Simulation summary

r2SCAN+D3(BJ)-ATM run on Sr2ScNbO6 [Fm-3m] finished: wavenumber of the lowest-lying optical phonon at the Brillouin zone centre (negative if imaginary) = -153.6 cm⁻¹, average ε_∞ = 4.486, directionally averaged long-wavelength refractive index = 2.118, Δn (n_e − n_o) = 0.000
SCAN+rVV10 run on Y2O2BrI [P4mm] finished: computed band gap = 3.93 eV
RPA@r2SCAN run on Be4S3O [P-43m, #215] finished: mixing energy relative to BeS and BeO in the F-43m structure = 194.2 meV per atom
PBEsol run on Hf2AgCu [P4mm] finished: DOS within ~0.2 eV of E_F = 0.530 states/eV per atom, mean carrier speed at the Fermi energy = 4.829 10⁵ m/s, VRH shear modulus G = 59.19 GPa, Hill Young's modulus E_H = 155.0 GPa, C11 = 186.9 GPa, C12 = 102.7 GPa